At the DFT (r2SCAN) level, Li3GaAs2 [No. 64] shows a cell volume per atom of 18.1 Å^3/atom.

According to hybrid DFT (HSE06), BaC4O4 [No. 12] has a calculated energy gap of 3.83 eV.

According to r2SCAN, from the optical spectrum, ScCuSi [No. 189] has a ħω_p (Drude) of 2.18 eV.

At the DFT (r2SCAN) level, ScNb2B6 [P6/mmm] shows a phonon-limited resistivity at room temperature along the most conductive direction (r2SCAN) of 8.09 μΩ-cm, a ratio of the largest to the smallest principal resistivity calculated with r2SCAN of 1.68, a ρ_ph(77 K) from Ziman's formula with r2SCAN of 0.52 μΩ-cm, a phonon-limited (1/ρ)(dρ/dT) at room temperature from r2SCAN of 0.497 % per K, a r2SCAN Drude scattering time τ at room temperature of 16.7 fs and a r2SCAN plasma frequency of 5.60 eV.

According to DFT (r2SCAN), Sr2ZnTeO6 [No. 12] has a ρ of 6.13 g/cm³, an E_compound − E_competing phases of 6 meV per atom and an energy of cohesion of 4.67 eV atom⁻¹.

According to DFT (r2SCAN), Cs3VTe2S2 [No. 42] has a clamped-ion dielectric permittivity ε(∞) of 4.17.

At the rev-vdW-DF2 level, NaBaN [P4/nmm] shows a ρ of 5.06 g/cm³ and an E_compound − E_competing phases of 285 meV per atom.

According to r2SCAN+rVV10, ScHI2 [No. 71] has a cell volume per atom of 28.9 Å^3/atom.

At the r2SCAN+rVV10 level, Mg3P2 [No. 164] shows a static dielectric constant κ of 19.7.

At the DFT (r2SCAN) level, Ca4PH3I2 [No. 166] shows a pressure coefficient of the mean refractive index of 18.89 10⁻³ per GPa, a highest photoelastic stress coefficient of 6.73 per TPa, a maximum M_2 (longitudinal acoustic mode) of 10.24 10⁻¹⁵ s³/kg and a maximum Brillouin figure of merit n⁷p²/(ρv) of 423.8 10⁻⁹ m² s/kg.

According to DFT-PBE, W3Al10Si2 [Cm] has a ρ of 6.19 g/cm³, an E_compound − E_competing phases of 91 meV per atom, an energy of cohesion of 4.68 eV atom⁻¹ and a DOS at E_F of 0.28 per eV per atom.

According to DFT (r2SCAN), RbNaTiO3 [C2/c] has a total magnetic moment per atom of 0.00 μ_B/atom.

At the DFT (r2SCAN) level, Fe8Al3B6 [No. 65] shows a largest local moment of 2.16 μ_B, a saturation magnetisation μ_0M_s of 1.05 T, an absolute spin polarisation at the Fermi level of 45 % and an energy change from FM to the most stable non-FM ordering of 4 meV per magnetic atom.

According to r2SCAN, of the electrons alone, at long wavelengths, CuSeCN [No. 186] has a Δn of 0.453 and a refractive index (RI) of 2.149.

According to DFT (r2SCAN), Li2PtN [No. 164] has a cell volume per atom of 12.4 Å^3/atom.

At the DFT (r2SCAN) level, ScTi2N3 [I4/mmm] shows an electrical resistivity of a square nanowire 8 nm wide at room temperature (r2SCAN) of 39.2 μΩ-cm.

At the DFT (r2SCAN) level, YTh [No. 166] shows a ρ of 8.28 g/cm³, an E_compound − E_competing phases of 57 meV per atom, an energy of cohesion of 4.97 eV atom⁻¹ and a DOS at E_F of 1.43 per eV per atom.

At the hybrid DFT (HSE06) level, KScTe2 [No. 166] shows a calculated energy gap of 1.56 eV.

According to hybrid DFT (HSE06), NdPaO4 [No. 141] (remark: 4f levels left out) has a calculated minimum direct band gap of 4.60 eV.

According to DFT-PBEsol, RbNaMgTiO4 [No. 82] has a total magnetic moment per atom of 0.00 μ_B/atom.

At the r2SCAN+rVV10 level, BiSnTe [P4/nmm] shows a flat-surface solar absorptance of 22 %, a plasmonic quality factor −ε_1/ε_2 at 250 nm of 1.38 and a median-to-maximum ratio of the plasma frequencies along the three principal axes of 0.64.

According to r2SCAN+rVV10, RbAlAs2 [No. 69] has a ρ of 3.80 g/cm³, an E_compound − E_competing phases of 223 meV per atom and an energy of cohesion of 3.07 eV atom⁻¹.

At the DFT (r2SCAN) level, Os2PtBe [F-43m] shows a cell volume per atom of 13.5 Å^3/atom.

At the vdW-DF-cx level, YScS2I2 [Pmm2] shows a cell volume per atom of 31.2 Å^3/atom.